When the reaction O-H* + MoO2Cl2 → O-MoO2Cl* + HCl at a full inhibitor layer of aniline (bound by aniline + NH2* → C6H6N* + NH3; 3.8 per nm²) on aminated monoclinic HfO2(001), with 3.8 bridging NH2 and 3.8 bridging OH per nm² (1.06 nm² cell, gas at 10 Pa) is calculated with transition-state theory on HSE06-D3(BJ)//r2SCAN+rVV10 (remark: not checked against measurements; from a constrained structure, not a true saddle; the slab has a lower form; with estimated vibrations), the base-10 logarithm of the unimolecular rate constant from the adsorbed state in s⁻¹ at 400 °C is -1.9.